| Crystal | Symmetry | Functional | Ionisation energy by HSE06 [eV] | Electron affinity by HSE06 [eV] |
|---|---|---|---|---|
| (0001)-oriented ordered MoTe1.5Se0.5 surface | P3m1 | HSE06, as a correction to r2SCAN+rVV10 | 4.53 | 3.77 |